crystal  space group  theory  calculated minimum direct band gap [eV]
CuZnGaSe3  Cm  r2SCAN  0.435
trigonal Pb$_{2}$SnS$_{2}$Te  #164  SCAN  0.361